HSE06 on r2SCAN geometries run on silver interstitial in amorphous Ta2O5, charge +1, mean over cells (remark: not checked against measurements; a learned potential made the glass; a lower path may be missing) finished: activation barrier for moving 10 Å from the ground-state site = 1.45 eV
r²SCAN run on calcium interstitial in amorphous LaAlO3, charge +2, mean over cells (remark: not checked against measurements; a learned potential made the glass) finished: activation barrier for moving 10 Å from the ground-state site = 3.22 eV
DD-PBE0 on r2SCAN geometries run on an extra Ta atom in organosilicate glass (SiCOH) with two methyl groups to three Si, charge 0, mean over cells (remark: not checked against measurements; the glass is a bond-switching model; charge or spin leaves the guest in some cells; a saddle is unconfirmed; a lower path may be missing; an electronic state is unsure) finished: activation barrier for moving 10 Å from the ground-state site = 5.78 eV
r²SCAN run on tungsten interstitial in amorphous TiO2, charge +6, mean over cells (remark: not checked against measurements; a learned potential made the glass; a saddle is unconfirmed; a lower path may be missing) finished: activation barrier for moving 10 Å from the ground-state site = 4.82 eV
r2SCAN+rVV10 on r2SCAN geometries run on gallium interstitial in amorphous Zn2SiO4, charge +3, mean over cells (remark: not checked against measurements; a learned potential made the glass; a lower path may be missing) finished: activation barrier for moving 10 Å from the ground-state site = 2.65 eV
DD-PBE0 on r2SCAN geometries run on extra Ba atom in porous organosilicate glass (SiCOH) with two methyl groups to three Si, charge +2, mean over cells (remark: not checked against measurements; the glass is a bond-switching model) finished: activation barrier for moving 10 Å from the ground-state site = 1.38 eV
DD-PBE0 on r2SCAN geometries run on an extra Ag atom in amorphous SiO2 of ordinary density, built by bond switching, charge 0, mean over cells (remark: not checked against measurements; the glass is a bond-switching model; a lower path may be missing) finished: activation barrier for moving 10 Å from the ground-state site = 1.02 eV
HSE06 on r2SCAN geometries run on an extra W atom in amorphous In2O3, charge +6, mean over cells (remark: not checked against measurements; a learned potential made the glass; a saddle is unconfirmed; a lower path may be missing) finished: activation barrier for moving 10 Å from the ground-state site = 7.01 eV